Crystal & Case & Method & Remark & Transition level above valence band of β-Ga2O3 (+2/+1) [eV] & Transition level above valence band of β-Ga2O3 (+1/0) [eV] \\
\hline
V_O near the a-Al₂O₃/β-Ga₂O₃(-201) interface & depth 3.3 Å in β-Ga₂O₃ (from interface 1) & HISS & one site in one model; a metastable level in HSE06; the same calculation in HSE06 missed its lab check & 3.91 & 3.60 \\